Crystal & Case & Method & Surface formation energy [J/m2] \\
\hline
nisbite (NiSb2) & (010) surface plane, 9.4 Å film & r2SCAN+rVV10 & 1.03 \\